DFT results

At the r²SCAN level, C4Hf3V in Pm-3m shows a mass per unit volume of 11.27 g cm⁻³, an avg. NN distance rNN of 2.269 Å, a lattice parameter a of 4.539 Å and a mean bond length between the V site and its 6 nearest neighbours of 2.269 Å.
At the r²SCAN level, CaMg2Sb2 in P-3m1 shows a mass per unit volume of 3.876 g cm⁻³, an avg. NN distance rNN of 2.932 Å, a lattice parameter a of 4.660 Å, a c-axis length of 7.567 Å and a mean bond length at the Sb site for 7-fold coordination of 3.038 Å. In the lab, it shows a density of 3.95 g/cm³ (Al2CaSi2 type, direct density measurement) and a = 4.66, c = 7.58 Å (Al2CaSi2 type, X-ray diffraction).
At the GGA-PBEsol level, GaAl3As4 in Pm shows a mass per unit volume of 4.087 g cm⁻³, an avg. NN distance rNN of 2.455 Å, a lattice parameter a of 6.586 Å, a b lattice parameter of 4.009 Å, a c-axis length of 6.931 Å and a conventional-cell β of 90.02 degrees.
According to r2SCAN+rVV10, Pt4S3Se2Te3 in P3m1 has a mass per unit volume of 8.904 g cm⁻³, an avg. NN distance rNN of 2.568 Å, a lattice parameter a of 3.665 Å, a c-axis length of 22.72 Å and a mean bond length between the Pt site and its 6 nearest neighbours of 2.573 Å.
At the HSE level, Ga2Hf2O7 in C2/m shows a mass per unit volume of 7.340 g cm⁻³, an avg. NN distance rNN of 1.866 Å, a lattice parameter a of 7.530 Å, a b lattice parameter of 7.208 Å, a c-axis length of 5.249 Å and a conventional-cell β of 104.9 degrees.
At the r²SCAN level, Lu2SSe2 in Immm shows a mass per unit volume of 6.892 g cm⁻³, an avg. NN distance rNN of 2.736 Å, a lattice parameter a of 3.890 Å, a b lattice parameter of 5.567 Å, a c-axis length of 12.02 Å and a mean bond length between the Lu site and its 6 nearest neighbours of 2.761 Å.
According to GGA-PBEsol, EuCa2Zn2 in Cmmm has a mass per unit volume of 4.227 g cm⁻³, an avg. NN distance rNN of 2.912 Å, a lattice parameter a of 4.437 Å, a b lattice parameter of 15.48 Å, a c-axis length of 4.150 Å and a mean bond length between the Eu site and its 2 nearest neighbours of 3.176 Å.
According to r²SCAN, cadmium(II) selenide in Fm-3m (-1.2% biaxial strain in the (110) plane) has a mass per unit volume of 7.012 g cm⁻³, an avg. NN distance rNN of 2.809 Å, a shortest Cd–neighbor distance in the first coordination shell of 2.809 Å, a longest Cd bond length in the first coordination shell of 2.841 Å and a lattice strain Δd/d0 of the (110) planes of 1.055 %. In experiments on unstrained CdSe (P63mc), the density is 5.74 g/cm³ (300 K).
According to r²SCAN, AlB2GaInN5 in Cm has a mass per unit volume of 5.338 g cm⁻³, an avg. NN distance rNN of 1.712 Å, a lattice parameter a of 15.49 Å, a b lattice parameter of 2.948 Å, a c-axis length of 4.299 Å and a conventional-cell β of 106.0 degrees.
According to r²SCAN, IrMnV in P6_3/mmc has a mass per unit volume of 13.19 g cm⁻³, an avg. NN distance rNN of 2.438 Å, a lattice parameter a of 4.075 Å, a c-axis length of 5.220 Å and a mean bond length between the Mn site and its 11 nearest neighbours of 2.584 Å.
At the r²SCAN level, HfNi in P4/nmm shows a mass per unit volume of 12.27 g cm⁻³, an avg. NN distance rNN of 2.624 Å, a lattice parameter a of 3.280 Å, a c-axis length of 5.965 Å and a mean bond length between the Ni site and its 14 nearest neighbours of 2.891 Å.
At the r²SCAN level, AuIn2Pd2 in P3m1 shows a mass per unit volume of 11.01 g cm⁻³, an avg. NN distance rNN of 2.686 Å, a lattice parameter a of 4.494 Å, a c-axis length of 5.513 Å and a mean bond length between the Pd site and its 11 nearest neighbours of 2.850 Å.
At the r²SCAN level, MgHg4O5 in I4/m shows a mass per unit volume of 11.00 g cm⁻³, an avg. NN distance rNN of 2.199 Å, a lattice parameter a of 7.794 Å, a c-axis length of 4.507 Å and a mean bond length between the Hg site and its 6 nearest neighbours of 2.479 Å.
According to HSE, CaHN in Ama2 has a mass per unit volume of 2.767 g cm⁻³, an avg. NN distance rNN of 1.503 Å and a mean bond length at the Ca site for 4-fold coordination of 2.450 Å.
According to GGA-PBEsol, Eu2HfP4Zr in P2/m (remark: not the ground state) has a mass per unit volume of 7.096 g cm⁻³, an avg. NN distance rNN of 2.686 Å, a lattice parameter a of 6.616 Å, a b lattice parameter of 3.821 Å, a c-axis length of 6.824 Å and a conventional-cell β of 108.9 degrees.
According to r²SCAN, AlCuNi in Amm2 has a mass per unit volume of 5.970 g cm⁻³, an avg. NN distance rNN of 2.400 Å, a lattice parameter a of 4.039 Å, a b lattice parameter of 4.997 Å, a c-axis length of 8.228 Å and an average distance from the Al site to its first coordination shell of 2.484 Å.